r2SCAN meta-GGA run on Cu5 P2 Sr1 (space group R-3m, no. 166) finished: volume = 16.8 Å3/atom
vdW-DF-cx run on Sc3S4 (space group R3m) finished: volume = 19.8 Å3/atom